First-principles data

Task: estimate the the RPA on formation and cohesion (on r2SCAN's orbitals) result for Rh₈V (space group I4/mmm, tetragonal).
Answer: formation energy by the RPA -0.178 eV per atom

Q: What does DFT-r2SCAN give for MnNi₂Te₃ (space group P6₃/mmc, hexagonal)?
A: The volume is 20.7 Å³ per atom.

Experiment gives HfMnF6 (Fm-3m) a density of 4.25 g/cm³ (X-ray density, X-ray powder diffraction).
Q: What does DFT-r2SCAN give for HfMnF₆ (space group Fm-3m, cubic)?
A: The density is 4.18 g/cm³, the energy above competing phases is 4 meV/atom and the cohesive energy is 5.49 eV/atom.

Task: estimate the DFT-r2SCAN result for the (01-15) surface of Mn5Co2 (space group R-3m).
Answer: work function 3.74 eV

Task: estimate the DFT-HSE06 result for Ba₂SrP₂O₈ (space group R-3m, rhombohedral).
Answer: computed band gap 7.17 eV

Q: What does r2SCAN+rVV10 give for the (001) surface of Rb2CaCl4 (space group I4/mmm)?
A: The ionization energy is 6.76 eV.

Task: estimate the PBEsol+DMFT at 600 K result for γ-lithium iron dioxide.
Answer: magnetic ions' share of the states at the poorer edge of the gap by DMFT, taken as 0 if there is no gap or a wide band sets it 35 %

Q: What does DFT-r2SCAN give for CuZn2GaTe4 (space group I-4)?
A: The electronic permittivity by r2SCAN is 9.47.

Q: What does DFT-r2SCAN give for the (1 0 0) face of CaBa₂TeO₆ (space group Fm-3m, cubic)?
A: The surface energy is 1.18 J/m².

Q: What does diffusion Monte Carlo on cohesion (with LDA's fixed nodes, against r2SCAN) give for SrSeO₄ (strontium selenate) (space group I4₁/a, tetragonal)?
A: The correction by diffusion Monte Carlo to the cohesive energy is -0.04 eV per atom.

Task: estimate the r2SCAN+rVV10 result for ThAsTe (space group P4/nmm, tetragonal).
Answer: volume 27.3 Å³ per atom

Q: What does DFT-r2SCAN give for Cs2O (space group Fm-3m)?
A: The magnetic moment is 0.00 μB per atom.